According to B2GP-PLYP-D3(BJ)//ωB97X-D3(BJ), the gas-phase dissociative ionization e⁻ + AsCl2(NHtBu) → AsCl2⁺ + NHtBu + 2 e⁻ (remark: not checked against measurements) has a 0 K thermochemical limit for the reaction of 11.46 eV.
At the LDA level, wurtzite Zn$_{0.67}$Mg$_{0.33}$O alloyed with Be at 8.33% of the cation sites (zero pressure, single Zn$_{28}$Mg$_{16}$Be$_4$O$_{48}$ SQS realization, lowest switching path found with all atoms free to move independently, 48 f.u.) (remark: not checked against measurements) shows a ferroelectric switching energy barrier of 52.4 meV per formula unit.
According to DD-RSH-CAM, Ru on the Y site (Ru$_\text{Y}$) in trigonal YOF has a Ru–O nearest-neighbour bond length for charge +3 of 1.72 Å, a Ru off-site displacement, q = +3 of 0.29 Å, a Ru–O nearest-neighbour bond length for charge +2 of 1.74 Å, a Ru off-site displacement, q = +2 of 0.29 Å, a Ru–O nearest-neighbour bond length for charge +1 of 1.87 Å and a Ru off-site displacement, q = +1 of 0.29 Å.
At the r2SCAN level, a Zn atom (bonded to 4 O; 3.39 Å from the defect) at an O vacancy holding one H (charge +1; as H on metal; the missing O was bonded to 2 In, 1 Ga and 1 Zn; nearest metals In at 2.1 Å, Ga at 2.1 Å, In at 2.2 Å, Zn at 2.4 Å and Zn at 3.4 Å) in amorphous multicomponent oxide with In, Ga and Zn cations in a mole ratio of 4:1:1 (remark: such values missed their lab check; a learned potential made the glass) shows a nuclear quadrupole coupling constant C_Q of ⁶⁷Zn of 23.9 MHz and a η$_Q$ of 0.80.
At the r2SCAN with HSE06 band edges level, interstitial Na in MgO in Fm-3m (with the pure elements as reservoirs) (remark: a lower state may be missing; not checked against measurements) shows a formation energy with the Fermi level at midgap of 6.35 eV and a most stable charge state with the Fermi level at midgap of 1 e.
According to r2SCAN+rVV10, GeH4 adsorbed on bare Mo(110) (coverage 0.89 per nm², reacted: split into GeH (on Mo) and 3 × H (on Mo), 3 Ge-H bonds opened) has a total Bader charge of the atoms originally in the adsorbate of -1.87 e and a change in work function on adsorption (ΔΦ) of -0.03 eV.
According to r2SCAN+rVV10, SnF$_4$-adsorbed hydroxylated α-Al$_2$O$_3$ (0001) surface, 15.3 bridging OH groups/nm² (coverage 0.73 × 10¹⁴ cm⁻², molecular state) (remark: at best metastable, as a reacted form is lower in r2SCAN+rVV10; a bond of the surface opens) has a shortest adsorbate–surface Sn–O distance of 2.15 Å, a shortest O-H···F hydrogen bond length, from surface H to acceptor F of 1.55 Å and a maximum adsorption-induced Sn–F bond length change of 0.098 Å.
At the r2SCAN+rVV10 + harmonic transition-state theory on rescaled r2SCAN geometries and vibrations level, interstitial C diffusion in AlNi$_3$ in Pm$\bar{3}$m (remark: not checked against measurements; run without spin, though r2SCAN would give the crystal moments) shows a log₁₀[D(100 °C)/(m² s⁻¹)] of -44.0, a log₁₀[D(400 °C)/(m² s⁻¹)] of -26.7, a log₁₀[D(800 °C)/(m² s⁻¹)] of -18.7, a diffusion activation energy Q (from the slope of the Arrhenius plot at 400 °C) of 2.87 eV and a log₁₀[D₀/(m² s⁻¹)] at 400 °C of -5.2.
According to LDA, the rutile phase of TiO$_2$ ((100) film strained 50% of the way to the lattice of IrO2, space group P42nm, the ideal rutile cell's axes) (remark: the same calculation in r2SCAN+rVV10 missed its lab check; functionals give different space groups; the cell is polar, so this may be a frozen ferroelectric's response; r2SCAN+rVV10 missed a lab check of how strain shifts anatase's soft mode; undoped rutile TiO2 comes out much too soft) has a soft phonon frequency for polarization along a of 142 cm^-1, a frequency of the b-polarised soft phonon of 144 cm^-1, a soft-mode wavenumber along c of 149 cm^-1, a relative contribution of the soft mode to the lattice dielectric constant along a of 0.96, a soft-mode fraction of the ionic dielectric constant along b of 0.96 and a proportion of the ionic dielectric response along c arising from the soft phonon of 1.
At the rev-vdW-DF2 level, CCHOH adsorbed on Ir(111) shows a q$_{ads}$ (Bader) of -0.21 e, a change in work function due to adsorption of one adsorbate per 1.03 nm² of -0.28 eV and a largest harmonic frequency of the adsorbed species of 3406 cm^-1.
At the r2SCAN-D4//ωB97X-D3(BJ) level, the gas-phase protolysis NbF5 + HCl → NbClF4 + HF (remark: the same calculation in ωB97M-V missed its lab check on activation energies; the saddle lies below the separated products) shows an activation enthalpy at 298 K relative to the separated reactants on the singlet surface of 13.8 kJ mol⁻¹.
At the r2SCAN with HSE06 band edges + a hydrogenic model with r2SCAN's band mass level, Bi on the Si site (Bi$_\text{Si}$) in zinc-blende Ge$_{0.5}$Si$_{0.5}$ (best-case growth conditions for incorporation, μ_Bi = 0 eV and μ_Si = 0 eV with the elemental standard states as zero) (remark: not checked against measurements) shows a charge-state 0 formation energy (E$_F$ at the VB maximum) of 1.85 eV.
At the r2SCAN on r2SCAN+rVV10 geometries level, a C atom (bonded to 3 H and N; C-N 1.49 Å) of intact adsorbed SiMe3(NMe2) on bare monoclinic-phase HfO$_2$ ($\bar{1}$11) substrate (θ = 0.76 nm⁻²) shows a ground-state partial charge on C from Bader analysis of 0.24 e, a Q$_{Bader}$ of C (final state, incl. core-hole charge) of -0.81 e and a change in adsorbate Bader electron population from the ground state to the core-hole state (overestimates electron transfer) of 0.11.
According to scalar-relativistic ωB97M-V, the Co–Sb pair (neutral atoms, isolated) (lowest state found, referenced to the free atoms) (remark: not checked against measurements) has an interaction energy ΔE$_{int}$ at 1.3 Å of 41.16 eV, an interaction energy ΔE$_{int}$ at 1.4 Å of 26.50 eV, an interaction energy ΔE$_{int}$ at 1.5 Å of 16.66 eV, an interaction energy ΔE$_{int}$ at 1.6 Å of 10.09 eV, an interaction energy ΔE$_{int}$ at 1.8 Å of 2.954 eV and an interaction energy ΔE$_{int}$ at 2 Å of 0.026 eV.
At the r2SCAN level, an O atom (bonded to 3 In; 2.09 Å from the defect) at an O vacancy holding two H (charge +2; as one H on metal and a hydroxyl; the missing O was bonded to 1 In, 1 Ga and 2 Zn; nearest metals Ga at 1.8 Å, Zn at 2.1 Å, In at 2.3 Å, Zn at 2.5 Å and Zn at 3.3 Å) in a-InGaZnO$_4$ cooled at a rate of 270 × 10¹² K/s (remark: not checked against measurements; a learned potential made the glass; without the cell's charged background, about 0.2 eV higher per unit of positive charge; with the core hole its sign may differ) shows an O 1s binding energy shift in the initial-state approximation, relative to the O mean in the pristine film of 0.02 eV and an initial-state chemical shift of the O 1s XPS binding energy from the same atom's defect-free value of 0.22 eV.
At the r2SCAN+rVV10 level, a bilayer of WSSe (Se-W-S from the bottom) on MoSSe (Se-Mo-S from the bottom) in AbA CaC stacking (bottom-up stacking notation, uppercase anions, strained into a commensurate 1×1 cell) (remark: not checked against measurements) shows a zone-center VBM energy with the top-side vacuum level set to zero of -5.896 eV, a proportion of the valence-band-edge state localised in layer 1 from the bottom of 17 %, a proportion of the valence-band-edge state localised in layer 2 from the bottom of 83 %, an energy of the conduction band bottom at K with the top-side vacuum level set to zero of -5.126 eV, a share of the CBM partial charge density in layer 1 from the bottom of 100 % and a share of the CBM partial charge density in layer 2 from the bottom of 0.00 %.
According to rev-vdW-DF2, the surface reaction Ru(acac)3(ads) → Ru(acac)2(ads) + acac(ads) on Ru(0001) at an initial H coverage of 5.0 nm⁻² (1.59 nm² cell, acac: acetylacetonate) (remark: this method missed its lab check on clean surfaces' barriers; the search may have missed a lower arrangement of the layer; DFT didn't follow the whole path) has an activation energy (E$_a$) relative to the adsorbed reactant state of 0.23 eV.
At the r2SCAN with HSE06 band edges + a polaron self-interaction correction level, La on the Ga site (La$_\text{Ga}$) in α-Ga$_2$O$_3$ in R$\bar{3}$c (remark: less sure for a partly filled d or f shell; the host's gap may be too narrow) shows a (+/0) defect level above the top of the valence band of 1.08 eV and a (+/0) defect level below the bottom of the conduction band of 3.56 eV.
At the r2SCAN ΔSCF on r2SCAN+rVV10 geometries level, an Al atom (in C4H10Al; bonded to 2 C, and to O of the surface) of reacted AlEt3 (split into C4H10Al (on O) and C2H5 (on Si)) on amorphous SiO$_2$ with 4.1 OH groups/nm² (θ = 0.69 nm⁻²) (remark: not checked against measurements; one small patch, and a learned potential made the glass; the surface is metastable, as it has a lower form; other products may be lower) shows an Al 2p3/2 BE shift vs. Al bonded to 3 C in AlEt3(g) of 0.38 eV, an initial-state part of the Al 2p3/2 shift (relative to Al bonded to 3 C in gaseous AlEt3) of 1.01 eV and a final-state (screening) part of the Al 2p3/2 shift (relative to Al bonded to 3 C in gaseous AlEt3) of -0.63 eV.
According to r2SCAN+rVV10, a 3-atom Co cluster on bare TiN(100) (lowest heaped or upright form) has a smallest Co-Co separation within the cluster of 2.24 Å, a closest contact with a surface N atom of 1.81 Å, a q$_B$(cluster) of -0.20 e, a μ$_{spin}$(cluster), Hirshfeld of 4.9 Bohr magnetons and a binding energy of the cluster to the surface, relative to the free cluster in the same frozen geometry (positive if bound) of 4.65 eV.
At the scalar-relativistic PBE0 level, the Ru–Ag pair (neutral atoms, isolated) (lowest state found, referenced to the free atoms) (remark: not checked against measurements) shows an interaction energy ΔE$_{int}$ at 2.4 Å of -1.222 eV.
At the r2SCAN level, the 180° domain wall on (10-10) in wurtzite AlN (the zigzag inversion boundary IDB*, at +4% biaxial strain across the polar axis) (remark: not checked against measurements) shows a DW energy of 200 mJ/m², an areal energy barrier for rigid domain-wall motion by one step of 346.9 mJ/m² and a domain-to-domain polarization change, ΔP of 232.7 μC/cm2.
According to r2SCAN-D4//ωB97X-D3(BJ), the gas-phase dissociative ionization e⁻ + AsHMe → AsMe⁺ + H + 2 e⁻ (remark: not checked against measurements) has a 0 K thermochemical limit for the reaction of 11.58 eV.
According to r2SCAN+rVV10 with PBEsol's Born charges and ε∞, CaTiO$_3$ (perovskite, 8 f.u. cell, 3 Y in place of Ca, 3 Al in place of Ti) (1 SQS cell, unstressed, sp. gr. P1, a$_{pc}$ ≤ b$_{pc}$ ≤ c$_{pc}$, monodomain, 0 K, const. strain) (remark: this method missed its lab check; the perovskite cell's tilts and polarity may come from its cation order; the cell is polar, so this may be a frozen ferroelectric's response; r2SCAN+rVV10 overestimates undoped CaTiO3's permittivity) has an orientationally averaged static dielectric constant of 53.0, a static dielectric tensor component ε$_{aa}$ of 56.2, a static dielectric constant along b of 64.7 and a static ε$_r$ along c of 38.0.
At the rev-vdW-DF2 level, Ta(NH$_3$)Br$_4$ adsorbed on the N-terminated (10$\bar{1}$1) surface of ε-TaN (remark: this method missed its lab check; some starts fell apart, so it may be short-lived) shows a ΔE$_{form}$ (ref. Ta(s), HBr(g), NH$_3$(g), H$_2$(g)) of -8.47 eV.
According to HSE06 on r2SCAN geometries, an In atom (bonded to 5 O; 4.00 Å from the defect) at interstitial H (charge -1; as a hydroxyl; nearest metals In at 2.5 Å, Zn at 2.5 Å, In at 2.6 Å, In at 2.6 Å and Zn at 2.7 Å) in amorphous multicomponent oxide with In, Ga and Zn cations in a mole ratio of 2:1:1 (remark: such values missed their lab check, which had only other elements; a learned potential made the glass; metals trap two of the electrons, and in HSE06 such forms are almost never as stable as charge +1) has an indium-115 quadrupolar coupling C_Q of 201 MHz.
According to harmonic transition-state theory on rev-vdW-DF2, the reaction Ni(iPr-dad)* → Ni* + iPr-dad* on Al/Ni-terminated NiAl(110) (iPr-dad: 1,4-diisopropyl-1,4-diazabutadiene) (remark: this method missed its lab check on barriers; only an estimate, as no saddle converged) has a lg(k$_{fwd}$/s⁻¹) at 200 °C of 6.8, a lg(k$_{fwd}$/s⁻¹) at 300 °C of 7.7, a lg(k$_{fwd}$/s⁻¹) at 400 °C of 8.2 and a log₁₀(k_−1/s⁻¹), reverse step, per site with θ = 1 for each reacting adsorbate, T = 300 °C of 10.5.
At the PBE0-D3(BJ) level, the gas-phase reaction AlI3 + HF → AlFI2 + HI shows a size of the imaginary frequency along the reaction coordinate at the transition state of 657 cm^-1, an internuclear distance of the partially broken F-H bond in the activated complex of 1.310 Å, an internuclear distance of the partially broken Al-I bond in the activated complex of 2.740 Å, a forming I-H bond length in the transition state of 1.800 Å and a forming Al-F bond length in the transition state of 1.764 Å.
According to a collision-limit estimate on r2SCAN-D4//PBE0-D3(BJ) with Lindemann falloff, the gas-phase reaction CH3CH2NHCH3 → CH3NHCH2 + CH3 (remark: not checked against measurements) has a log10 of the upper limit to the rate constant in s⁻¹ at 300 °C in 100 Pa of N$_2$ of -9.0.
At the r2SCAN-D4//ωB97X-D3(BJ) level, gaseous BMeI (name: iodo(methyl)boron) shows an adiabatic ionization energy (AIE) of 6.62 eV.
At the r2SCAN level, an In atom (with a share of the trapped electrons; neighbours O at 2.10, 2.21, 2.27, 2.30 and 2.36 Å; nearest metal In at 2.75 Å; 2.64 Å from the defect) at interstitial H (charge -1; as a hydroxyl; nearest metals Zn at 2.6 Å, In at 2.6 Å, Zn at 3.0 Å, In at 3.0 Å and In at 3.2 Å) in amorphous multicomponent oxide with In, Ga and Zn cations in a mole ratio of 5:1:3 (remark: such values missed their lab check, which had only other elements; a learned potential made the glass; it may ionize in a larger cell; metals trap two of the electrons, and in HSE06 such forms are almost never as stable as charge +1; includes a lasting rearrangement of the glass) shows an indium-115 quadrupolar coupling C_Q of -254 MHz and a η$_Q$ of 0.63.
According to r2SCAN-D4//ωB97X-D3(BJ), the CO⁺ + RuF + 2e⁻ fragmentation channel of gas-phase RuF(CO) under electron impact (remark: not checked against measurements) has a 0 K thermochemical limit for the reaction of 16.29 eV.